DFT results

CoIrSe6 in P-1 by r²SCAN => intensity reflection coefficient at 450 nm 47 %, intensity reflection coefficient at 550 nm 47 %, intensity reflection coefficient at 633 nm 47 %, intensity reflection coefficient at 650 nm 48 %
type-II clathrate CsNa<sub>2</sub>Si<sub>17</sub> by r²SCAN => intensity reflection coefficient at 450 nm 37 %, intensity reflection coefficient at 550 nm 30 %, intensity reflection coefficient at 633 nm 23 %, intensity reflection coefficient at 650 nm 22 %
YbAuSn in Imm2 by r²SCAN => intensity reflection coefficient at 450 nm 56 %, intensity reflection coefficient at 550 nm 55 %, intensity reflection coefficient at 633 nm 53 %, intensity reflection coefficient at 650 nm 55 %
Sc<sub>2</sub>AuZn<sub>3</sub> in Fmmm, orthorhombic by r²SCAN => intensity reflection coefficient at 450 nm 46 %, intensity reflection coefficient at 550 nm 48 %, intensity reflection coefficient at 633 nm 58 %, intensity reflection coefficient at 650 nm 60 %
Ti8FeAu3 in P4/mmm by r²SCAN => intensity reflection coefficient at 450 nm 57 %, intensity reflection coefficient at 550 nm 61 %, intensity reflection coefficient at 633 nm 61 %, intensity reflection coefficient at 650 nm 60 %
ScTa<sub>2</sub>NbC<sub>4</sub> in P2/m, monoclinic by r²SCAN => intensity reflection coefficient at 450 nm 39 %, intensity reflection coefficient at 550 nm 32 %, intensity reflection coefficient at 633 nm 31 %, intensity reflection coefficient at 650 nm 32 %
CaPd6Sn6 in Immm by r²SCAN => intensity reflection coefficient at 450 nm 55 %, intensity reflection coefficient at 550 nm 56 %, intensity reflection coefficient at 633 nm 57 %, intensity reflection coefficient at 650 nm 56 %
IrSnAs in P2<sub>1</sub>/c, monoclinic by r²SCAN => intensity reflection coefficient at 450 nm 45 %, intensity reflection coefficient at 550 nm 37 %, intensity reflection coefficient at 633 nm 37 %, intensity reflection coefficient at 650 nm 38 %
ScMn2B4 in Immm by r²SCAN => intensity reflection coefficient at 450 nm 49 %, intensity reflection coefficient at 550 nm 51 %, intensity reflection coefficient at 633 nm 56 %, intensity reflection coefficient at 650 nm 57 %
Nb<sub>3</sub>V<sub>3</sub>Sb<sub>2</sub> in Pmm2, orthorhombic by r²SCAN => intensity reflection coefficient at 450 nm 57 %, intensity reflection coefficient at 550 nm 60 %, intensity reflection coefficient at 633 nm 61 %, intensity reflection coefficient at 650 nm 61 %
CaLa<sub>5</sub>S<sub>6</sub> in C2/m, monoclinic by r2SCAN+rVV10 => intensity reflection coefficient at 450 nm 17 %, intensity reflection coefficient at 550 nm 14 %, intensity reflection coefficient at 633 nm 51 %, intensity reflection coefficient at 650 nm 58 %
TiNb7 in I4/mmm by r²SCAN => intensity reflection coefficient at 450 nm 55 %, intensity reflection coefficient at 550 nm 52 %, intensity reflection coefficient at 633 nm 54 %, intensity reflection coefficient at 650 nm 56 %
ScRuIrGa in F-43m by r²SCAN => intensity reflection coefficient at 450 nm 34 %, intensity reflection coefficient at 550 nm 50 %, intensity reflection coefficient at 633 nm 48 %, intensity reflection coefficient at 650 nm 46 %
TiPd<sub>14</sub>Ag in P4/mmm, tetragonal by r²SCAN => intensity reflection coefficient at 450 nm 64 %, intensity reflection coefficient at 550 nm 70 %, intensity reflection coefficient at 633 nm 70 %, intensity reflection coefficient at 650 nm 70 %
Pd<sub>8</sub>Ga<sub>2</sub>P in P4/mmm, tetragonal by r²SCAN => intensity reflection coefficient at 450 nm 59 %, intensity reflection coefficient at 550 nm 65 %, intensity reflection coefficient at 633 nm 65 %, intensity reflection coefficient at 650 nm 65 %
BaMgGe<sub>2</sub> in Pnma, orthorhombic by r²SCAN => intensity reflection coefficient at 450 nm 49 %, intensity reflection coefficient at 550 nm 44 %, intensity reflection coefficient at 633 nm 41 %, intensity reflection coefficient at 650 nm 40 %